binary-encounter-Bethe (BEB) theory on G0W0 levels//ωB97X-D3(BJ) run on gaseous HiPr-fmd, name: N,N'-diisopropylformamidine (remark: not checked against measurements) finished: electron energy at the peak of the ionization cross section = 74 eV
binary-encounter-Bethe (BEB) theory on G0W0 levels//ωB97X-D3(BJ) run on gaseous SeMe(SiH3), name: methyl(silyl)selenium (remark: not checked against measurements) finished: electron energy at the peak of the ionization cross section = 60 eV
binary-encounter-Bethe (BEB) theory on G0W0 levels//ωB97X-D3(BJ) run on gaseous GaCl(OEt), name: chloro(ethoxo)gallium (remark: not checked against measurements) finished: electron energy at the peak of the ionization cross section = 76 eV
binary-encounter-Bethe (BEB) theory on G0W0 levels//ωB97X-D3(BJ) run on gaseous Mg(O2CH), name: (formato)magnesium (remark: not checked against measurements) finished: electron energy at the peak of the ionization cross section = 74 eV
binary-encounter-Bethe (BEB) theory on G0W0 levels//ωB97X-D3(BJ) run on gaseous Sn(NHMe)4, name: tetrakis(methylamido)tin (remark: not checked against measurements) finished: electron energy at the peak of the ionization cross section = 72 eV
binary-encounter-Bethe (BEB) theory on G0W0 levels//ωB97X-D3(BJ) run on gaseous PH(OH), name: hydrido(hydroxo)phosphorus (remark: not checked against measurements) finished: electron energy at the peak of the ionization cross section = 72 eV
binary-encounter-Bethe (BEB) theory on G0W0 levels//ωB97X-D3(BJ) run on gaseous FNO, name: nitrosyl fluoride (remark: not checked against measurements) finished: electron energy at the peak of the ionization cross section = 110 eV
binary-encounter-Bethe (BEB) theory on G0W0 levels//ωB97X-D3(BJ) run on gaseous ICl2, name: iodine dichloride (remark: not checked against measurements) finished: electron energy at the peak of the ionization cross section = 63 eV
binary-encounter-Bethe (BEB) theory on G0W0 levels//ωB97X-D3(BJ) run on gaseous SbO2(OH), name: hydroxodioxoantimony (remark: not checked against measurements) finished: electron energy at the peak of the ionization cross section = 86 eV
binary-encounter-Bethe (BEB) theory on G0W0 levels//ωB97X-D3(BJ) run on gaseous CH2=CF, name: 1-fluorovinyl radical (remark: not checked against measurements) finished: electron energy at the peak of the ionization cross section = 88 eV
binary-encounter-Bethe (BEB) theory on G0W0 levels//ωB97X-D3(BJ) run on gaseous AsMe3, name: trimethylarsine (remark: not checked against measurements) finished: electron energy at the peak of the ionization cross section = 66 eV
binary-encounter-Bethe (BEB) theory on G0W0 levels//ωB97X-D3(BJ) run on gaseous InHBr, name: bromohydridoindium (remark: not checked against measurements) finished: electron energy at the peak of the ionization cross section = 62 eV
binary-encounter-Bethe (BEB) theory on G0W0 levels//ωB97X-D3(BJ) run on gaseous BaH2, name: barium dihydride (remark: not checked against measurements; too low, as an outer core shell is left out) finished: electron energy at the peak of the ionization cross section = 34 eV
binary-encounter-Bethe (BEB) theory on G0W0 levels//ωB97X-D3(BJ) run on gaseous Ge(SiH3), name: (silyl)germanium (remark: not checked against measurements) finished: electron energy at the peak of the ionization cross section = 50 eV
binary-encounter-Bethe (BEB) theory on G0W0 levels//ωB97X-D3(BJ) run on gaseous POBr3, name: tribromooxophosphorus (remark: not checked against measurements) finished: electron energy at the peak of the ionization cross section = 68 eV
binary-encounter-Bethe (BEB) theory on G0W0 levels//ωB97X-D3(BJ) run on gaseous CHF3, name: trifluoromethane (remark: not checked against measurements) finished: electron energy at the peak of the ionization cross section = 118 eV
binary-encounter-Bethe (BEB) theory on G0W0 levels//ωB97X-D3(BJ) run on gaseous BHCl, name: chlorohydridoboron (remark: not checked against measurements) finished: electron energy at the peak of the ionization cross section = 66 eV
binary-encounter-Bethe (BEB) theory on G0W0 levels//ωB97X-D3(BJ) run on gaseous SiHF2Br, name: bromodifluorosilane (remark: not checked against measurements) finished: electron energy at the peak of the ionization cross section = 82 eV
binary-encounter-Bethe (BEB) theory on G0W0 levels//ωB97X-D3(BJ) run on gaseous SeI4, name: selenium tetraiodide (remark: not checked against measurements) finished: electron energy at the peak of the ionization cross section = 52 eV
binary-encounter-Bethe (BEB) theory on Hartree-Fock orbitals with an ωB97M-V threshold run on gaseous AsH(NEtMe)2, name: bis(ethylmethylamino)arsine (remark: not checked against measurements) finished: electron energy at the peak of the ionization cross section = 74 eV
binary-encounter-Bethe (BEB) theory on G0W0 levels//ωB97X-D3(BJ) run on gaseous Al(OiPr)2, name: diisopropoxoaluminium (remark: not checked against measurements) finished: electron energy at the peak of the ionization cross section = 74 eV
binary-encounter-Bethe (BEB) theory on Hartree-Fock orbitals with an ωB97M-V threshold run on gaseous MgCp(SiMe3), name: (cyclopentadienyl)(trimethylsilyl)magnesium (remark: not checked against measurements) finished: electron energy at the peak of the ionization cross section = 67 eV
binary-encounter-Bethe (BEB) theory on G0W0 levels//ωB97X-D3(BJ) run on gaseous InH(NEt2), name: (diethylamido)hydridoindium (remark: not checked against measurements) finished: electron energy at the peak of the ionization cross section = 72 eV
binary-encounter-Bethe (BEB) theory on G0W0 levels//ωB97X-D3(BJ) run on gaseous As(NMe2)2, name: bis(dimethylamido)arsenic (remark: not checked against measurements) finished: electron energy at the peak of the ionization cross section = 70 eV
binary-encounter-Bethe (BEB) theory on G0W0 levels//ωB97X-D3(BJ) run on gaseous BH2(OMe), name: methoxyborane (remark: not checked against measurements) finished: electron energy at the peak of the ionization cross section = 80 eV
binary-encounter-Bethe (BEB) theory on G0W0 levels//ωB97X-D3(BJ) run on gaseous GaCl(NEtMe), name: chloro(ethylmethylamido)gallium (remark: not checked against measurements) finished: electron energy at the peak of the ionization cross section = 72 eV
binary-encounter-Bethe (BEB) theory on G0W0 levels//ωB97X-D3(BJ) run on gaseous SeBr, name: selenium monobromide (remark: not checked against measurements) finished: electron energy at the peak of the ionization cross section = 58 eV
binary-encounter-Bethe (BEB) theory on G0W0 levels//ωB97X-D3(BJ) run on gaseous Si(O)Me, name: methyloxosilicon (remark: not checked against measurements) finished: electron energy at the peak of the ionization cross section = 74 eV
binary-encounter-Bethe (BEB) theory on G0W0 levels//ωB97X-D3(BJ) run on gaseous SO2H2, name: dihydridodioxosulfur (remark: not checked against measurements) finished: electron energy at the peak of the ionization cross section = 90 eV
binary-encounter-Bethe (BEB) theory on G0W0 levels//ωB97X-D3(BJ) run on gaseous [GaBr3]2, name: gallium tribromide dimer (remark: not checked against measurements) finished: electron energy at the peak of the ionization cross section = 64 eV
binary-encounter-Bethe (BEB) theory on G0W0 levels//ωB97X-D3(BJ) run on gaseous GaMeCl2, name: dichloro(methyl)gallium (remark: not checked against measurements) finished: electron energy at the peak of the ionization cross section = 72 eV
binary-encounter-Bethe (BEB) theory on G0W0 levels//ωB97X-D3(BJ) run on gaseous SnH(OH)3, name: hydridotrihydroxotin (remark: not checked against measurements) finished: electron energy at the peak of the ionization cross section = 84 eV